{"formula": "RaNiBr6", "sg": "R-3m", "xc": "rSCAN", "remark": "doubtful: it includes the strain energy of another functional's geometry", "ΔHf [eV per atom]": -1.18}
{"formula": "SrPt3Sn2", "sg": "No. 191", "xc": "HSEsol+SOC", "DOS near EF (about ±0.2 eV) [states/eV per atom]": 0.449}
{"formula": "CsRb2KI4", "sg": "No. 65", "xc": "r2SCAN+D4", "ΔHf [eV per atom]": -1.89}
{"formula": "C15 NbCr2", "sg": "No. 227", "case": "+1.6% uniaxial strain parallel to [001]", "xc": "DFT-PBEsol", "lowest q = 0 optical phonon frequency ν_opt (minus sign if imaginary) [cm-1]": 189.2}
{"formula": "HfCuSn", "sg": "P4/nmm", "xc": "AM05", "mean atomic volume [Å³/atom]": 18.2}
{"formula": "Fe2Co", "sg": "I4/mmm", "case": "at 8 GPa", "xc": "MEAM (force field)", "mean atomic volume [Å³/atom]": 11.2}
{"formula": "LaAuSbH", "sg": "No. 156", "xc": "hybrid DFT (HSE06)", "theoretical VBM–CBM gap [eV]": 0.53}
{"formula": "InGa4P2As3", "sg": "No. 160", "case": "P = 4 GPa", "xc": "PET-OMAD-S (machine-learned potential)", "remark": "without LO-TO splitting", "maximum zone-center phonon frequency (no LO-TO splitting) [cm-1]": 385}